Simulation summary

Calculations on Hf₂VNi₉ in P4/mmm with r2SCAN with spin–orbit coupling yield a MAE density of -0.19 MJ/m³ and a magnetocrystalline energy of -0.17 meV per magnetic atom.

Calculations on FePt₂Cu₃ in Fddd with r2SCAN with spin–orbit coupling yield a MAE density of 0.82 MJ/m³, a magnetocrystalline energy of 0.40 meV per magnetic atom, a magnetocrystalline anisotropy field μ₀H_A of 3.9 T, a magnetic hardness parameter √(K/(μ₀M_s²)) of 1.94 and a theoretical maximum energy product of 55 kJ/m³.

Calculations on Zr₈FeRh₃ in C222 with r2SCAN with spin–orbit coupling yield a MAE density of 0.039 MJ/m³ and a magnetocrystalline energy of 0.058 meV per magnetic atom.

With r2SCAN with spin–orbit coupling, we obtain for V₅Ga in Cmmm a MAE density of 0.032 MJ/m³ and a magnetocrystalline energy of 0.0055 meV per magnetic atom.

With r2SCAN with spin–orbit coupling, we obtain for HfCr3Ge2 in P63/mmc a MAE density of 0.60 MJ/m³ and a magnetocrystalline anisotropy field μ₀H_A of 6.0 T.

With r2SCAN with spin–orbit coupling, we obtain for Cr₂Rh₂N in R3̄m a MAE density of 0.22 MJ/m³ and a magnetocrystalline energy of 0.040 meV per magnetic atom.

With r2SCAN with spin–orbit coupling, we obtain for MnCo₂Al₄ in R3̄m a MAE density of -0.18 MJ/m³ and a magnetocrystalline energy of -0.10 meV per magnetic atom.

With r2SCAN with spin–orbit coupling, we obtain for LaGdCu2O2Te2 in P4mm a MAE density of 0.13 MJ/m³ and a magnetocrystalline energy of 0.13 meV per magnetic atom.

Calculations on V₂CrMn₃ in P4/mmm with r2SCAN with spin–orbit coupling yield a MAE density of 0.061 MJ/m³ and a magnetocrystalline energy of 0.0052 meV per magnetic atom.

Calculations on NiRuRh2 in P4/mmm with r2SCAN with spin–orbit coupling yield a MAE density of -0.23 MJ/m³ and a magnetocrystalline energy of -0.073 meV per magnetic atom.

With r2SCAN with spin–orbit coupling, we obtain for MnNi3Ge2 in P63/mmc a MAE density of -0.45 MJ/m³ and a magnetocrystalline energy of -0.21 meV per magnetic atom.

With r2SCAN with spin–orbit coupling, we obtain for Y₅Co₂Ag in I4/mcm a MAE density of 0.28 MJ/m³ and a magnetocrystalline energy of 0.17 meV per magnetic atom.